Ba4NiAgO8 (space group #65), -1% uniaxial strain along [100] / DFT-PBEsol / density of states within about 0.4 eV of the Fermi level: 0.747 states/eV per atom / spin polarisation near the Fermi level: -18.85 % / largest spin moment on one atom: 0.282 μB / energy relative to the unstrained cell: 0.759 meV/atom / uniaxial stress, positive in tension: -1.419 GPa
Zr3Bi2Sb (space group Cmcm) / DFT-PBEsol / lowest optical phonon at the zone centre (negative if imaginary): 40.66 cm⁻¹